DFT results

Ca2HfO4(110) [Pbam] by r2SCAN meta-GGA -> surface energy 1.29 J/m2
NaCuZnTe2 [P3m1] by SCAN -> volume 25.3 Å³/atom
LaInTeO6 [P-31c], V_{O} by the study of a defect in HSE06 (with r2SCAN's lattice and size correction) -> defect's donor level by HSE06, below the conduction-band bottom 2.55 eV, distance of the anion vacancy's deepest level from a band edge, by HSE06 2.27 eV
GaSbO4 [I41md] by r2SCAN meta-GGA -> density 6.58 g/cm³, energy above competing phases -102 meV/atom, cohesive energy 4.59 eV/atom; vs measured: GaSbO4 (rutile, P42/mnm): density 6.54 g/cm³
Zr5Cd2B8 [P-3m1] by r2SCAN meta-GGA -> energy of formation -0.87 eV/atom
Rb7Mo3O13 [P-1] by r2SCAN+U (remark: the magnetic order is undecided) -> net moment 0.04 μB/atom
BaSrAlNbO6 [F-43m] by r2SCAN meta-GGA -> shear modulus 111 GPa, Young's modulus 277 GPa
AlWO4 [P21/c] by r2SCAN+U -> net moment 0.00 μB/atom
CaLa3Sb4S12(100) [P1] by r2SCAN meta-GGA -> surface energy 0.40 J/m2
Na5InTe3 [Pnma] by r2SCAN+rVV10 -> volume 30.4 Å³/atom
tetragonal SrSnO3 [I4/mcm], (211) surface by r2SCAN meta-GGA -> surface energy 1.44 J/m2
CaTh(BO3)2 [R-3] by r2SCAN meta-GGA -> shear modulus 43 GPa, Young's modulus 113 GPa